Simulation summary

SrTiV3O10 (P-1)
functional: r2SCAN+U
formation energy from the elements: -2.8 eV atom⁻¹

potassium tetrafluoroaluminate (#11)
functional: r²SCAN
formation energy from the elements: -3.7 eV atom⁻¹

Ba2CuGe2O7 (P-421m)
functional: r2SCAN+U
lowest optical phonon frequency ω_opt(Γ): 51 cm^-1

Ca₄MnTe₅ (#82)
functional: r2SCAN+rVV10
bulk modulus K: 30 GPa